According to WC, a nanosheet of S6SnTiZr has an energy of mixing from TiSn2S6 and TiZr2S6 as such sheets of 8.092 meV/atom.